Calculated properties

transition-state theory on ωB97M-V//r2SCAN+rVV10 run on alpha-cristobalite SiO2 (101) surface, single silanol coverage 4.9 /nm², reaction O-Co(iPr-amd)* + NH3 → O-Co(NH2)* + HiPr-amd (co-reactant's ligand exchange; following O-H* + Co(iPr-amd)2 → O-Co(iPr-amd)* + HiPr-amd; the grafted Co is bonded to one O and one OH of the surface; iPr-amd = N,N'-diisopropylacetamidinato), surface cell area 1.63 nm² (remark: r2SCAN+rVV10 missed its lab check on barriers; a barrierless path may exist; the products lie above the transition state; the reference surface isn't in its lowest form; the reference surface relaxed to a lower form) finished: log10 k (s⁻¹) for barrier crossing from the adsorbed state, 400 °C = 7.6
transition-state theory on rev-vdW-DF2//r2SCAN+rVV10 run on Ge/Si(001)-2×1 with its top layer made of Ge and nothing else adsorbed, reaction SnH2* → SnH* + H* (decomposition of an adsorbed fragment; the group's H moves to a surface Ge atom that is bonded to its site) bridging neighbouring atoms of two dimers in one row (Ge and Ge), 2.36 nm² surface cell (remark: r2SCAN+rVV10 missed its lab check on barriers; the reference surface relaxed to a lower form) finished: common logarithm of the barrier-crossing rate coefficient in s⁻¹ at 400 °C = 9.5, common logarithm of the barrier-crossing rate coefficient in s⁻¹ at 600 °C = 10.2, common logarithm of the barrier-crossing rate coefficient in s⁻¹ at 800 °C = 10.7, common logarithm of the barrier-crossing rate coefficient in s⁻¹ at 1000 °C = 11.0